## Cd2TeSe (space group C222), neutral missing Te atom, biaxially strained by -3.6% in the (110) plane ({100} in cubic notation), cell of 32 atoms, elemental reference states
GGA-PBEsol results
E_f: 2.36 eV

## ZnSiO3 (space group C2/m), neutral missing Zn atom, vs. pure elements, 30 atoms/cell
AM05 results
remark: doubtful: it includes the strain energy of another functional's geometry
E_f: 5.15 eV

## Ir-Co compound IrCo3 (space group P-6m2), neutral missing Co atom (next to 12 Co), supercell size: 36 atoms, chemical potential limit: Co-rich
GGA-PBEsol results
E_f: 2.36 eV

## zirconium tantalum carbide (ZrTa4C5) (space group C2/m), neutral missing Ta atom (site 1 of 2), vs. pure elements, 30 atoms/cell
MACE-MPA-0 (machine-learned potential) results
E_f: 4.22 eV

## Ga3P2Sb (space group I-4m2), neutral P vacancy, 30-atom cell, from the pure elements
GGA-PBEsol results
E_f: 3.01 eV

## aluminum gallium nitride (AlGaN2) (space group P3m1), neutral antisite Ga on the Al sublattice (site 1 of 2), vs. pure elements, 32 atoms/cell
RPBE results
remark: doubtful: it includes the strain energy of another functional's geometry
E_f: 1.99 eV

## GeSi3O8 (space group P2/m), neutral missing Si atom (site 1 of 2), vs. pure elements, 48 atoms/cell
r²SCAN results
E_f: 15.28 eV

## Ge4STe3 (space group Pm), neutral missing Ge atom (site 3 of 4), vs. pure elements, 32 atoms/cell
LDA results
remark: doubtful: it includes the strain energy of another functional's geometry
E_f: 0.96 eV